Calculations on InPt2Zr (Fm-3m) with MVS yield a density of states within about 0.4 eV of the Fermi energy of 0.550 states/eV per atom. With SCAN, we obtain for InSr8N4 (R-3m) (remark: doubtful: the average over energy may be far from the value at the Fermi level itself, and can even change the other way) a density of states within about 0.4 eV of the Fermi energy of 0.420 states/eV per atom.